| Compound | Space group | Theory | Drude plasma frequency [eV] | v$_{F}$,rms [×10⁵ m/s] | Interconnect figure of merit ρλ [×10⁻¹⁶ Ω m²] | ω$_{p}$,min [eV] | Maximum Drude plasma frequency [eV] | Electrical resistivity times electron mean free path (ρ·λ) for transport along the best axis [×10⁻¹⁶ Ω m²] |
|---|---|---|---|---|---|---|---|---|
| rhombohedral yttrium nickelate | R$\bar{3}$c | r²SCAN+U | 2.79 | 5.31 | 35.1 | 2.73 | 2.91 | 34.6 |
| La6RhIrIn2 | R-3 | r²SCAN | 2.66 | 3.32 | 24.8 | 2.63 | 2.71 | 24.6 |
| orthorhombic Al$_{5}$CuSc$_{6}$ | Cmmm | r²SCAN | 3.04 | 3.68 | 20.7 | 2.98 | 3.15 | 18.9 |
| PaCuGeO | P4/nmm | r²SCAN | 1.30 | 2.15 | 66.7 | 0.87 | 1.47 | 53.1 |